the (10-11) Na3As-type Na3P surface (outermost layer Na, subsurface 2 Na, from the bulk band edges) was studied in HSE06, where its electron affinity equals 1.73 eV.
The (110) surface of Ag2MgGeS4 [I-4] (ending in half a plane of AgMg over S, from the bulk band edges) was studied in r2SCAN, where its electron affinity equals 4.73 eV.